Calculations on HfTaZr (I4mm) with RPA@r2SCAN (remark: doubtful: it includes the strain energy of another functional's geometry) yield a ΔE relative to P3m1 of 25.97 meV atom⁻¹.

Calculations on MgS (F-43m) with vdW-DF3-opt2 yield a ΔE relative to P3m1 of 1.79 meV atom⁻¹.

Calculations on ordered Si0.5Sn0.5 (No. 225) with GFN1-xTB (tight binding) yield a ΔE relative to P3m1 of -175.8 meV atom⁻¹.